compound & symmetry & case & theory & remark & lowest charge state that is stable [e] \\
\hline
alpha-Si3N4 & P31c, No. 159 & Re dopant on a Si site, Wyckoff 6c, CN = 4 (N), d_avg = 1.74 Å & r2SCAN with HSE06 band edges & the carriers may be the host's own; a charge may not be stable & -4 \\